Calculated properties

| crystal | symmetry | case | functional | remark | result |
|---|---|---|---|---|---|
| Ba$_{2}$SrIn | P4/mmm | - | PBEsol | - | lowest zone-center optical phonon frequency (negative if imaginary) 50.49 1/cm; ρ$_{ph}$(300 K) in the ab plane 53.04 uOhm cm; phonon-limited electrical resistivity ρ$_{c}$ at 300 K 134.3 uOhm cm; electron-phonon coupling constant λ 0.351; 300 K electron mean free path 5.522 nm |
| RuCuO$_{3}$ | Pmmm | - | HSE06 | - | calculated band-gap energy 0.00 eV |
| K2TaRuO6 | Fm-3m | - | SevenNet-0 (machine-learned potential) | not the ground state | K$_{0}$ 175 GPa |
| Hf3S2 | I4/mmm | - | r2SCAN+D3(BJ) | - | lowest zone-center optical phonon frequency (negative if imaginary) 87.97 1/cm |
| SnTeS4 | P2/m | - | PET-MAD-S 1.6+D3(BJ) (machine-learned potential) | - | lowest zone-center optical phonon frequency (negative if imaginary) 73.81 1/cm |
| InAlTe$_{3}$ | Cmc2$_{1}$ | - | HSE06+D3(BJ) | - | ΔE$_{f}$ -0.40 eV/atom |
| PdAuIn2 | Fm-3m | - | HSE06 | - | near-Fermi-level density of states (DOS, window half-width ≈ 0.2 eV) 0.189 states/eV per atom; mean magnitude of the group velocity on the Fermi surface 14.81 10⁵ m/s |
| Rb$_{2}$Na$_{2}$ZrS$_{3}$Se | P1 | - | r²SCAN | doubtful | hole effective mass (harmonic mean over directions) 3.360 m0 |
| TaIr2Cu | I4/mmm | - | PBEsol | - | elastic stiffness c13 259.6 GPa; elastic stiffness c33 388.9 GPa; elastic stiffness c44 156.1 GPa; Poisson's ratio (Voigt–Reuss–Hill average) 0.323; longitudinal sound velocity v$_{l}$ (polycrystalline) 4.941 km s⁻¹; isotropic aggregate V$_{S}$ 2.526 km s⁻¹ |
| NiSiO$_{3}$ | R$\bar{3}$ | under uniaxial strain of -2.25% in the [0001] direction, other dimensions fixed | rigid-ion Morse (force field) | - | total energy per atom referenced to zero strain 5.680 meV atom⁻¹; stress along the uniaxial loading direction (positive for tension) -9.031 GPa |
| CoRh$_{3}$Si$_{8}$ | Pm$\bar{3}$m | - | MS-B86bl | - | mean atomic volume 14.4 Å³/atom |
| Na$_{2}$CdSbH | P4/mmm | - | PET-MAD-S 1.6 (machine-learned potential) | - | elastic stiffness c44 28.93 GPa; Poisson's ratio (Voigt–Reuss–Hill average) 0.226; longitudinal sound velocity v$_{l}$ (polycrystalline) 3.822 km s⁻¹; isotropic aggregate V$_{S}$ 2.273 km s⁻¹; θ$_{D}$ from the mean sound velocity 278.8 K |
| HfTaNb$_{4}$N$_{6}$ | P$\bar{6}$m2 | - | PBEsol | - | near-Fermi-level density of states (DOS, window half-width ≈ 0.4 eV) 0.241 states/eV per atom; polycrystalline shear modulus in the Voigt-Reuss-Hill approximation 203.9 GPa; E$_{VRH}$ 508.0 GPa; elastic stiffness c11 611.7 GPa; elastic stiffness c12 212.3 GPa; elastic stiffness c13 172.5 GPa |
| V$_{7}$Re | I4/mmm | - | PET-OMat-S (machine-learned potential) | - | elastic stiffness c44 16.11 GPa; Poisson's ratio (Voigt–Reuss–Hill average) 0.426; longitudinal sound velocity v$_{l}$ (polycrystalline) 5.299 km s⁻¹; isotropic aggregate V$_{S}$ 1.907 km s⁻¹; θ$_{D}$ from the mean sound velocity 270.5 K |
| CsBiS2 | R-3m | - | PBEsol | without LO-TO splitting | maximum zone-center phonon frequency (no LO-TO splitting) 248 1/cm |
| Ca$_{2}$Ge$_{3}$O$_{8}$ | C2/m | - | r²SCAN | - | low-frequency dielectric constant 10.2 |
| VIr$_{2}$Ga | Fm$\bar{3}$m | - | LDA | - | magnetic moment per atom 0.43 μB per atom |
| CuGa7 | Fm-3m | - | HSE06 | - | mean atomic volume 17.2 Å³/atom |
| TaPd | P4/nmm | -1.5% (001) biaxial strain | r2SCAN+rVV10 | doubtful | mean magnitude of the group velocity on the Fermi surface 4.858 10⁵ m/s |
| Sr$_{2}$SeH$_{2}$ | I4/mmm | - | AFQMC | - | cohesive energy of the solid 3.414 eV/atom |
| stannite-type Cu$_{2}$CdGeTe$_{4}$ | - | - | PBEsol | - | lowest zone-center optical phonon frequency (negative if imaginary) 41.38 1/cm; mean κ$_{lat}$ (T = 300 K) 5.695 W m⁻¹ K⁻¹; in-plane (⊥ c) lattice thermal conductivity at 300 K 6.042 W m⁻¹ K⁻¹; κ$_{L}$ along the c axis at 300 K 5.003 W m⁻¹ K⁻¹; average lattice thermal conductivity of the isotopically pure crystal at 300 K 5.798 W m⁻¹ K⁻¹ |
| VP2 | C2/m | +1.6% uniaxial strain along [001], other dimensions held | PET-MAD-S 1.6 (machine-learned potential) | without LO-TO splitting | maximum zone-center phonon frequency (no LO-TO splitting) 413 1/cm |
| Y$_{2}$PdSi | Amm2 | - | PET-OMAD-S (machine-learned potential) | - | ΔE$_{f}$ -0.90 eV/atom |
| Ba$_{2}$ZnO$_{2}$Br$_{2}$ | C2/m | - | r²SCAN | - | mean atomic volume 25.1 Å³/atom |
| HgPbSe$_{2}$ | Pmc2$_{1}$ | - | PBEsol | - | hole effective mass (harmonic mean over directions) 0.531 m0 |
| InAl3N4 | Pm | on the lattice of GaAl3N4 | HSE06+BSE | - | refractive index at λ = 589 nm from the Bethe–Salpeter equation 2.247 |
| MgSc$_{2}$GeO$_{6}$ | P$\bar{3}$m1 | -1.6% (0001) biaxial strain | SevenNet-l3i5 (machine-learned potential) | - | mean atomic volume 12.7 Å³/atom |
| NbV2SiC4 | P3m1 | - | PBEsol | - | mean atomic volume 11.6 Å³/atom |
| Al$_{5}$AsSb$_{4}$ | I$\bar{4}$m2 | - | PBEsol | - | mean atomic volume 28.0 Å³/atom |
| ScCN$_{2}$F | Cmcm | - | PBEsol | - | K$_{0}$ 74 GPa |
| TiTaMnPt | F$\bar{4}$3m | - | HSE06 | - | calculated band-gap energy 0.00 eV |
| TaZrCN | P6$_{3}$mc | - | AM05 | - | near-Fermi-level density of states (DOS, window half-width ≈ 0.2 eV) 0.255 states/eV per atom |